DFT results

Calculations on an In atom (with a share of the trapped electrons; neighbours O at 2.13, 2.17, 2.21 and 2.27 Å; nearest metal In at 2.76 Å; 2.05 Å from the defect) at an O vacancy (charge 0; the missing O was bonded to 4 In; nearest metals In at 2.0 Å, In at 2.1 Å, In at 2.5 Å, In at 2.5 Å and Ga at 3.5 Å) in underdense amorphous InGaZnO4 of density 5.53 g/cm³ with r²SCAN ΔSCF (remark: not checked against measurements; a learned potential made the glass) yield a ΔE_B(In 3d) with respect to the pristine-film In average of -0.05 eV.